{"formula": "patronite VS4", "sg": "C2/c", "case": "(010) surface, ending in S over 2 S", "xc": "r2SCAN+rVV10", "mean of the two principal surface stresses (tension positive) [N/m]": 0.0}
{"formula": "Fe5B2P", "sg": "No. 140", "case": "(101) surface plane, top layer half a layer of P, then Fe", "xc": "r2SCAN", "mean of the two principal surface stresses (tension positive) [N/m]": 2.5}
{"formula": "HfMoP", "sg": "No. 189", "case": "(10-10) surface plane, top layer Hf, then P", "xc": "r2SCAN", "mean of the two principal surface stresses (tension positive) [N/m]": 1.7}
{"formula": "Sc4Pd3Cu", "sg": "No. 123", "case": "(100) surface plane, top layer half a layer of Sc, then Pd3Cu", "xc": "r2SCAN", "mean of the two principal surface stresses (tension positive) [N/m]": 0.4}
{"formula": "Ta3W", "sg": "Cmmm", "case": "(110) surface, ending in half a plane of TaW over 2 Ta", "xc": "r2SCAN", "mean of the two principal surface stresses (tension positive) [N/m]": 3.2}
{"formula": "Pd5Ge", "sg": "No. 12", "case": "(023) surface plane, top layer PdGe, then 8 Pd", "xc": "r2SCAN", "mean of the two principal surface stresses (tension positive) [N/m]": 2.1}
{"formula": "Ca2Pd3Al", "sg": "No. 166", "case": "(10-11) surface plane, top layer half a layer of Pd, then Ca", "xc": "r2SCAN", "mean of the two principal surface stresses (tension positive) [N/m]": 1.7}
{"formula": "C6H2Cl3OTl", "sg": "C2/c", "case": "(20-1) surface, ending in Cl over TlHOCl", "xc": "r2SCAN+rVV10", "mean of the two principal surface stresses (tension positive) [N/m]": 0.0}